Simulation summary

Formula, Symmetry, Functional, Theoretical largest spacing between adjacent energy levels near the Fermi level [eV], Theoretical energy separation between the highest filled and lowest empty states [eV]
gallium aluminum phosphide (Ga₂Al₃P₅), "I-4m2, tetragonal", DSH, 2.605, 2.605